With r2SCAN+rVV10, we obtain for RaPuBr6 in R-3 an electron effective mass m<sub>n</sub>* (density of states) of 5.6 m_e, a CB effective density of states at 300 K of 3.3e+20 cm⁻³, a spacing of the two lowest conduction bands in the spin channel of the CBM of 0.22 eV, an opposite-spin CB edge relative to the overall CB minimum of 1.17 eV, an effective hole mass of 5.6 m_e and a valence band DOS mass of 6.3 m_e.

Calculations on NiIrO4 in I41md with r2SCAN+U yield a normalized volume derivative of the magnetic moment, (V/M)(dM/dV) of 2.24 and a B of 198 GPa.

With r2SCAN+U, we obtain for Ni3Ti2Te3O16 in Cm a max. atomic-sphere spin moment m<sub>s</sub> of 1.69 μ_B.

With DFT (r2SCAN), we obtain for LaYSc<sub>2</sub>Se<sub>4</sub> in No. 10 a mean La Bader volume of 22.5 Å³, a mean Y Bader volume of 16.7 Å³, a mean Sc Bader volume of 11.9 Å³ and a mean Se Bader volume of 30.6 Å³.